Formula, Symmetry, Case, Theory, Result
RbK₃H₄, "Pm3̄m, no. 221", -, r2SCAN meta-GGA, volume 24 Å³ per atom
LiBaGdS₃, "Cmcm, no. 63", 155Gd Mössbauer parameters, r2SCAN meta-GGA, isomer shift against a source in SmPd3 (Gd) 0.50 mm/s; quadrupole coupling (Gd) 1.75 mm/s; field gradient Vzz (Gd) 3.97 ×10²¹ V/m²; field gradient's asymmetry (Gd) 0.53
Zr₄C₂O, "C2/m, no. 12", -, r2SCAN meta-GGA, interband ε2 (0.5 eV) 24; interband ε2 (0.75 eV) 26; interband ε2 (1 eV) 20; interband ε2 (1.25 eV) 18; interband ε2 (1.5 eV) 21; interband ε2 (2 eV) 16
La2PdSi2, C2/m, -, r2SCAN meta-GGA, mean interband ε2 from 800 to 2500 nm 25
Ba2PdPt3In4, P-4m2, -, r2SCAN meta-GGA, unscreened plasma energy of free electrons 4.17 eV; least unscreened plasma energy over polarisations 2.80 eV; lowest plasmon 10.42 eV; plasmonic quality −ε1/ε2 at 633 nm 0.68; sunlight absorbed by an opaque piece 37 %; daylight through a 10 nm film 37 %
BaGeS₃, "P2₁/c, no. 14", -, r²SCAN+rVV10, "electrons per atom (filled shells, Ba 5p) 6.0; band centre from the valence band top (filled shells, Ba 5p) -12.22 eV; electrons per atom (filled shells, Ge 4s) 1.2; band centre from the valence band top (filled shells, Ge 4s) -10.07 eV; electrons per atom (filled shells, Ge 4p) 2.2; electrons per atom (filled shells, S 3p) 4.8"
ScW₄O₁₂, "C2/m, no. 12", -, r²SCAN+U, formation energy -2.3 eV per atom
Hf6FeRu5, Immm, -, r2SCAN meta-GGA, formation energy -0.7 eV per atom